Computed values

When H2 adsorbed on amorphous SiO₂ with 4.1 OH per square nanometre, following O-H* + MoO₂Br₂ → O-MoO₂Br* + HBr (1.45 nm² of surface per supercell) is calculated with transition-state theory on optB88-vdW//r2SCAN+rVV10 (remark: not checked against measurements; one patch of a glass that a learned potential made; the slab has a lower form), the Arrhenius activation energy Ea,des for desorption of the intact molecule, T = 250 °C is 0.08 eV, the log10 of the rate constant for non-dissociative desorption in s⁻¹ at 150 °C is 12.1, the log10 of the rate constant for non-dissociative desorption in s⁻¹ at 250 °C is 12.3, the log10 of the rate constant for non-dissociative desorption in s⁻¹ at 350 °C is 12.4 and the log10 of the rate constant for non-dissociative desorption in s⁻¹ at 450 °C is 12.4.